Calculated properties

According to HSE06, B on Ga's site next to Ga on As's site in zinc-blende GaAs [F-43m] (charge -1, spin 1/2, about Cs symmetry, nucleus: Ga with 4 As at 2.46 to 2.47 Å, 6.21 Å from the atom with the most spin, mean of 2 alike) (remark: the isotropic part lacks core polarization) has a ⁶⁹Ga A-tensor eigenvalue of least magnitude of 43.9 MHz, a ⁶⁹Ga principal hyperfine coupling constant (second largest in magnitude) of 45.1 MHz and a largest-magnitude principal value of the ⁶⁹Ga hyperfine tensor of 66.4 MHz.

At the HSE06 level, the Li_Ga–As_N complex in wurtzite gallium mononitride [#186] (charge +1, spin 1/2, about C1 symmetry, nucleus: Ga with 4 N at 1.90 to 1.97 Å, 3.22 Å from the atom with the most spin) (remark: a lower, rearranged state exists; the isotropic part lacks core polarization) shows a ⁶⁹Ga A-tensor eigenvalue of least magnitude of -22.6 MHz, a ⁶⁹Ga principal hyperfine coupling constant (second largest in magnitude) of -23.2 MHz and a largest-magnitude principal value of the ⁶⁹Ga hyperfine tensor of -24.6 MHz.

According to HSE06, the Mg_Ga–C_O complex in beta-gallium sesquioxide (charge +2, spin 1/2, on the O site with 3 Ga at a mean 1.91 Å and the Ga site with 6 O at a mean 2.00 Å, about C1 symmetry, nucleus: Ga with 5 O at 1.88 to 2.05 Å, 2.49 Å from the atom with the most spin) (remark: the isotropic part lacks core polarization) has a ⁶⁹Ga A-tensor eigenvalue of least magnitude of -21.9 MHz, a ⁶⁹Ga principal hyperfine coupling constant (second largest in magnitude) of -40.7 MHz and a largest-magnitude principal value of the ⁶⁹Ga hyperfine tensor of -43.2 MHz.

At the HSE06 level, Cd on Ga's site next to O on P's site in zinc-blende GaP [F-43m] (charge -1, spin 1/2, about C3v symmetry, nucleus: Ga with 4 P at 2.36 to 2.37 Å, 7.9 Å from the atom with the most spin, mean of 6 alike) (remark: this charge is never the stable one; probably depends on the cell's size; rough, as it's sensitive to the k-mesh; the isotropic part lacks core polarization) shows a ⁶⁹Ga A-tensor eigenvalue of least magnitude of 39.1 MHz, a ⁶⁹Ga principal hyperfine coupling constant (second largest in magnitude) of 39.6 MHz and a largest-magnitude principal value of the ⁶⁹Ga hyperfine tensor of 41.9 MHz.